DFT results

We ran r2SCAN meta-GGA on Ga1 O3 P1 S1 (P1) (temp. 600 K) and found that its phonon frequency at which cumulative κ_lat reaches 90% of the total is 127 cm-1.
We ran r2SCAN meta-GGA on N6 Sr1 (Fddd) (temp. 300 K) and found that its phonon frequency at which cumulative κ_lat reaches 50% of the total is 56 cm-1 and its phonon frequency at which cumulative κ_lat reaches 90% of the total is 143 cm-1.